We ran MACE-MPA-0 (machine-learned potential) on Al6 As2 P3 Sb1 (Cm, no. 8) and found that its E_f is -0.47 eV atom⁻¹.